Computed values

Compound & System & Functional & Remark & Result \\
\hline
a 4-atom Cu cluster on Ag(111) & unreacted with the surface & RPBE & the same calculation in r2SCAN+rVV10 missed its lab check & energy of the heaped or upright form less the flat-lying form 0.18 eV \\
bare (0001) face of alpha-phase Al$_{2}$O$_{3}$ & etch step *OH + *OH → *O + H2O(g) (H2O forming from OH and a neighbouring OH; once the site has reacted with 2 HCl), A = 1.37 nm² per surface cell & RPBE//r2SCAN+rVV10 & not checked against measurements & energy to desorb the gaseous product 0.52 eV \\